| formula | space group | case | functional | remark | result |
|---|---|---|---|---|---|
| WGeSi | - | slab cut parallel to the (100) plane, ~8 Å thick | PBE | - | electronic density of states near the Fermi level (within about 0.2 eV) 0.546 states/eV per atom |
| ordered PbSe₀.₆Te₀.₄ | C2/m | - | HSE06 | - | calculated band gap Eg 0.98 eV |
| TaMoAs₂I₂ | Cm | 2D sheet, 2 layers thick | LDA | doubtful | workfunction 3.25 eV |
| Pb₂SnS₂Se | I4mm | - | PBE | - | lattice parameter along the a axis 4.266 Å; c-axis lattice parameter 18.52 Å; D_calc 6.662 g/cc; average nearest-neighbor distance 2.820 Å; Se–neighbour distance averaged over the 5 closest atoms 3.027 Å |